According to HSE06, a neutral O vacancy in cubic Pb2MgTeO6 (O-rich) has a formation enthalpy of 2.34 eV.

At the r2SCAN level, a neutral Th vacancy in Th2Pd2Bi (P4/mbm) (Th-rich) shows a formation enthalpy of 2.46 eV.

According to r2SCAN+rVV10, a neutral Cd vacancy in ordered Mg0.2Cd0.8Te (I-4m2, No. 119) (Cd-rich) has a formation enthalpy of 2.92 eV.

At the r2SCAN level, a neutral N vacancy in Ti4BN2 (Cmcm, No. 63) (N-rich) shows a formation enthalpy of 4.00 eV.

At the HSE06 level, a neutral O vacancy in Ga4Al2O9 (C2/m) (O-rich) shows a formation enthalpy of 4.15 eV.

At the r2SCAN+rVV10 level, a neutral Se vacancy in AsSe2 (C2, No. 5) (Se-rich) shows a formation enthalpy of 0.79 eV.

According to HSE06+D3, a neutral S vacancy in β-SnS (Cmcm, No. 63) (S-rich) has a formation enthalpy of 2.44 eV.

At the HSE06 level, a neutral Se vacancy in Zn2SeS (R3m) (Se-rich) shows a formation enthalpy of 3.55 eV.

According to r2SCAN, a neutral Bi vacancy in BaPdBi (Pnma) (Bi-rich) has a formation enthalpy of 1.45 eV.

At the r2SCAN+rVV10 level, a neutral Ag vacancy in chalcopyrite AgGaS2 (Ag-rich) shows a formation enthalpy of 0.97 eV.

At the r2SCAN level, a neutral Se vacancy in AgZn2GaSe4 (I-42m, No. 121) (Se-rich) shows a formation enthalpy of 2.80 eV.

According to r2SCAN+rVV10, a neutral Te vacancy in Ag2HgGeTe4 (I-42m, No. 121) (Te-rich) has a formation enthalpy of 1.50 eV.